First-principles data

crystal; symmetry; system; measured; method; formation energy [eV/atom]
CrMn₁₅O₂₄; R3̄, rhombohedral; -; -; r²SCAN+U; -2.0
TiKF₅; Cmcm, orthorhombic; -; -; PBE; -3.3
MgSiF₆ (magnesium fluorosilicate); P312, trigonal; -; -; r²SCAN0; -3.6
Mn₂Lu; Cmcm, orthorhombic; -; -; r2SCAN; -0.1
TaK₃Se₄; I4̄3m, cubic; -; -; r²SCAN+rVV10; -1.3
RuCrCl₆; R3̄, rhombohedral; -; -; r²SCAN+U; -1.1
Mo₂NbSi₆; I4/mmm, tetragonal; ISPIN = 1; -; r2SCAN; -0.5
cotunnite-type strontium hydride; Pnma, orthorhombic; -; formation enthalpy -42.2 kcal/mol (orthorhombic); HSE06; -0.6
Au3Cd3Sn7; P3m1; -; -; r2SCAN; -0.1
Sr2ZrGeO6; R32; -; -; r2SCAN; -3.0
Sb2O3; P21/c; -; Sb2O3 (cubic, Fd-3m): formation enthalpy -716.1 kJ/mol (298 K); r2SCAN; -1.4
WSb₂O₆; Pc, monoclinic; -; -; r²SCAN+D4; -1.9